Simulation summary

crystal, symmetry, theory, result
EuAl2O(BO3)2, R32, DFT (r2SCAN), shortest B–O bond length 1.37 Å; shortest Al–O bond length 1.68 Å; shortest Eu–O bond length 2.54 Å
sodium copper tin bromide (Na2CuSnBr6), R3, r²SCAN+rVV10, shortest Cu–Br bond length 2.59 Å; shortest Sn–Br bond length 2.80 Å; shortest Na–Br bond length 2.90 Å
Ba7GeN6, Pbcn, DFT (r2SCAN), shortest Ge–N bond length 1.92 Å; shortest Ba–N bond length 2.60 Å
KTi2Br7, P21/m, r²SCAN+U+rVV10, shortest Ti–Br bond length 2.43 Å; shortest K–Br bond length 3.52 Å
lanthanum nickel germanide (LaNi9Ge4), I4/mcm, DFT (r2SCAN), shortest Ni–Ge bond length 2.37 Å; dNN(Ni–Ni) 2.39 Å; shortest La–Ni bond length 3.24 Å
C14H12MnNO3, P-1, r²SCAN+rVV10, shortest H–C bond length 1.08 Å; shortest C–O bond length 1.16 Å; shortest N–C bond length 1.36 Å; dNN(C–C) 1.37 Å; shortest Mn–C bond length 1.76 Å
Nb-Fe-Rh compound Nb6FeRh, Pm-3, DFT (r2SCAN), dNN(Nb–Nb) 2.55 Å; shortest Nb–Fe bond length 2.86 Å; shortest Nb–Rh bond length 2.87 Å
silver cadmium chromium selenide (AgCdCr4Se8), F-43m, DFT (r2SCAN), shortest Cr–Se bond length 2.53 Å; shortest Ag–Se bond length 2.58 Å; shortest Cd–Se bond length 2.60 Å
lanthanum rhodium tin arsenide (La2Rh4Sn3As), P-4m2, DFT (r2SCAN), shortest Rh–As bond length 2.56 Å; shortest Rh–Sn bond length 2.56 Å; shortest La–Sn bond length 3.37 Å
Cs2Hg2GeBr4, I4/mmm, r²SCAN+rVV10, shortest Hg–Ge bond length 2.76 Å; shortest Ge–Br bond length 2.77 Å; shortest Cs–Br bond length 3.64 Å
Ag5PTe2S4, Amm2, DFT (r2SCAN), shortest P–S bond length 2.07 Å; shortest Ag–S bond length 2.54 Å; shortest Ag–Te bond length 2.82 Å
francium manganese vanadium sulfide (Fr2MnVS4), C2/c, r²SCAN+rVV10, shortest V–S bond length 2.20 Å; shortest Mn–S bond length 2.35 Å; shortest Fr–S bond length 3.55 Å
yttrium cobalt silicide (YCo2Si2), I4/mmm, DFT (r2SCAN), shortest Co–Si bond length 2.25 Å; shortest Y–Si bond length 3.00 Å
C8H5N4NaO4, P-1, r²SCAN+rVV10, shortest O–H bond length 0.97 Å; shortest N–H bond length 1.03 Å; shortest C–N bond length 1.16 Å; shortest C–O bond length 1.21 Å; dNN(C–C) 1.39 Å; shortest Na–O bond length 2.36 Å
Hf-Ni-Pt compound HfNi2Pt, P4/mmm, DFT (r2SCAN), shortest Hf–Ni bond length 2.68 Å; shortest Ni–Pt bond length 2.68 Å
potassium plutonium tin telluride (KPuSnTe3), P2_1/m, r²SCAN+rVV10, shortest Sn–Te bond length 2.85 Å; shortest Pu–Te bond length 3.12 Å; shortest K–Te bond length 3.48 Å